gaseous Mo(PH3)⁺, sextet, cation of: (phosphine)molybdenum by ωB97X-D3(BJ) => Mo-P distance 2.514 Å
gaseous Mo(PF3)6 by PBE0-D3(BJ) => Mo-P distance (centre to ligand) 2.347 Å, intrinsic atomic orbital charge on the central Mo -0.68 e, Bader charge on the central Mo 0.58 e